MACE-MPA-0 (machine-learned potential) run on monoclinic Ni-Cd-Sn compound Ni3Cd2Sn2 (C2/m), (001) surface plane, 4.9 Å film finished: surface energy = 0.8 J/m2
DFT-PBEsol run on Ti2HgSn (Pmmm), (110) surface, 7.3 Å film finished: work function = 4.3 eV
DFT-PBEsol run on trigonal NaLiBa2Pd2H6 (P-3m1) finished: calculated band gap = 1.2 eV
DFT-PBEsol run on rock-salt scandium monosulfide (Fm-3m) finished: density of states within about 0.2 eV of the Fermi level = 0.507 states/eV per atom, mean Fermi velocity = 7.512 10⁵ m/s
TPSS run on MgSiO3 (C2/m) finished: calculated band gap = 4.7 eV; vs experimental value: MgSiO3 (enstatite, Pbca): band gap = 8.8 eV (300 K, normal-incidence specular reflectance)
DFT-PBEsol run on orthorhombic titanium nickel silicide TiNiSi2 (Pmmm), iron replacing nickel, 1 in 8 finished: substitution energy = 0.4 eV
DFT-PBEsol run on gamma-TiCu, (101) surface plane, 11.1 Å film (remark: doubtful: it includes the strain energy of another functional's geometry) finished: surface energy = 2.4 J/m2
MEAM (force field) run on Si3C (Pmn21), (100) surface, 6.7 Å film finished: surface energy = 2.3 J/m2
HSEsol run on monoclinic Y6Sc6In3Si2N13 (Cm), close pair (remark: doubtful) finished: calculated widest gap near the Fermi level = 0.471 eV
DFT-PBE run on orthorhombic nickel monosilicide (Pnma), tin replacing silicon, 1 in 16 finished: mean distance from the doped site to its 8 nearest neighbours = 2.589 Å, change in volume per atom = 2.610 %
DFT-PBEsol run on monoclinic SnSi4GeN8 (Pm) finished: volume = 12 Å³/atom
DFT-PBEsol run on cubic magnesium oxide (MgO) (Fm-3m), phosphorus replacing oxygen, 1 in 16 finished: net spin moment of the cell = 0.999 μB, largest spin moment on one atom = 0.292 μB
PBE+D3(BJ) run on trigonal PtSeTe (P3m1) finished: lattice constant a = 3.921 Å, lattice constant c = 4.904 Å
DFT-r2SCAN run on Nb2CSb MAX phase, (11-20) surface plane, 8.3 Å film finished: work function = 4.2 eV
PBE+D3(BJ) run on orthorhombic indium vanadium selenide InVSe4 (Pmn21) finished: density of states within about 0.4 eV of the Fermi level = 0.559 states/eV per atom
DFT-PBE run on V4GaS8 (F-43m), (001) surface, 14.6 Å film finished: mean distance to the nearest neighbour = 2.307 Å, distance between the film's outermost nuclei = 12.56 Å, shortest distance between two atoms = 2.223 Å